First-principles data

| Compound | Case | Method | Remark | Result |
|---|---|---|---|---|
| amorphous InGaZnO_x (In/Ga/Zn molar ratio 2/3/1) | O atom (bonded to 2 In and 1 Ga; 2.79 Å from the defect) at interstitial H (charge +1; as a hydroxyl; nearest metals Ga at 2.4 Å, Ga at 2.5 Å, Ga at 2.9 Å, Ga at 2.9 Å and In at 3.4 Å) | r2SCAN meta-GGA | such values missed their lab check; a learned potential made the glass | quadrupole coupling C_Q of ¹⁷O 4.60 MHz; field-gradient asymmetry η 0.74 |
| amorphous oxide of In and Ga in the atomic ratio 1:2 | O atom (bonded to 2 In and 1 Ga; to 2 In and 2 Ga without the defect; 2.19 Å from the defect) at an O vacancy (charge +2; the missing O was bonded to 1 In and 2 Ga; nearest metals Ga at 2.0 Å, Ga at 2.1 Å, In at 2.2 Å, Ga at 3.3 Å and Ga at 3.5 Å) | LAK on r2SCAN geometries | such values missed their lab check; a learned potential made the glass | quadrupole coupling C_Q of ¹⁷O 5.23 MHz |
| amorphous oxide of Ga and Zn in the atomic ratio 1:1 | O atom (bonded to 2 Ga and 1 Zn; 2.97 Å from the defect) at interstitial H (charge -1; as a hydroxyl; nearest metals Zn at 2.5 Å, Ga at 2.5 Å, Zn at 2.5 Å, Ga at 2.6 Å and Ga at 3.0 Å) | HSE06 on r2SCAN geometries | such values missed their lab check; a learned potential made the glass; metals trap two of the electrons; includes a lasting rearrangement of the glass | quadrupole coupling C_Q of ¹⁷O 5.32 MHz |